Co4HfV3 [Im-3m, cubic] | HSE | alloy formation enthalpy from the Pm-3m parent compounds CoV and CoHf 43.59 meV per atom | Poisson's ratio (Hill) 0.242 | polycrystalline P-wave velocity 5.768 km/s | polycrystalline transverse sound velocity 3.366 km/s | elastic Debye temperature θD 467.6 K
Co2HfV [P4/mmm, tetragonal] | PBEsol+SOC (remark: doubtful: it includes the strain energy of another functional's geometry) | alloy formation enthalpy from the Pm-3m parent compounds CoV and CoHf 66.65 meV per atom
Co4Hf3V [Im-3m] | TPSS (remark: doubtful: it includes the strain energy of another functional's geometry) | alloy formation enthalpy from the Pm-3m parent compounds CoV and CoHf 35.05 meV per atom